crystal; symmetry; case; method; remark; ΔE_sub [eV]
LiCu2SbSe4; I-42m, no. 121; lead incorporated on the antimony sublattice (Pb_{Sb}), on 1 of 4 sublattice sites; BLYP; doubtful: it includes the strain energy of another functional's geometry; -0.20
Pb2Sn4SSe5; P1; I substituting for Se (site 3 of 5), 1 in 10; PBEsol; -; 0.56
HfWSi; Pnma, no. 62; indium incorporated on the silicon sublattice (In_{Si}), on 1 of 8 sublattice sites; r2SCAN; -; 2.61
Hf5AgSn3; P63/mcm, no. 193; titanium incorporated on the hafnium sublattice (Ti_{Hf}) (7-fold site), on 1 of 20 sublattice sites; PET-OMat-S (machine-learned potential); -; 0.09